Compound, Functional, Remark, Result
P63/mmc Ru(0001) on Fm-3m Li2S(111), r²SCAN+rVV10, this method failed a lab check: work of separation, W_sep 0.757 J/m²
Pm-3m TiIr3(111) on P-31m PbSb2O6(11-20), r²SCAN+rVV10, this method failed a lab check: work of separation, W_sep 2.66 J/m²
Bi(0001) on Ti-ended Ti2AlN(0001) (211 MAX structure), r²SCAN+rVV10, -, W_sep 1.71 J/m²; interfacial work of adhesion (bounded above by 2γ of the metal) 0.622 J/m²; equilibrium wetting angle θeq 0 °; film–substrate separation 2.42 Å
Pm-3m Fe4N(110) on I-42d CuGaS2(110), r²SCAN+rVV10, this method failed a lab check: work of separation, W_sep 2.26 J/m²
"R-3m PtCoO2(01-12) on P42/mnm SnO2(100), coincidence cell 4", r²SCAN+rVV10, this method failed a lab check: work of separation, W_sep 1.37 J/m²
P4/mmm CoPt(101) on C2/m Ta2Te3(20-1), r²SCAN+rVV10, -, W_sep 1.13 J/m²; minimum interfacial distance 2.55 Å; contact potential difference Φ(CoPt) − Φ(Ta2Te3) 0.328 eV
P-3m1 MgBr2(0001) on P21/m HfSe3(001), r²SCAN+rVV10, -, W_sep 0.220 J/m²; minimum interfacial distance 3.66 Å; potential step due to the interface dipole -0.0285 eV
R-3c Al2O3(0001) on P4/nmm LaOF(101), r²SCAN+rVV10, -, W_sep 1.60 J/m²; minimum interfacial distance 1.79 Å; potential step due to the interface dipole 0.634 eV